Computed values

gaseous HfCl2, name: hafnium dichloride by G0W0@ωB97X-D3(BJ)//ωB97X-D3(BJ) (remark: not checked against measurements) => ionization energy of occupied level 7, counted from the highest, degenerate levels grouped 25.0 eV
Hf0.5Zr0.5O2 + 12.5 at.% Al (cation basis), orthorhombic Pbca, antipolar, with 3.12% of O sites empty to balance the dopant charge, film constrained in plane to the (001) net of the polar phase, biaxially strained by -2%, own lowest-energy orientation, alloy modeled by one Hf14Zr14Al4O62 SQS by DFT-PBEsol (remark: not checked against measurements) => computed Eg (counting any defect levels) 3.69 eV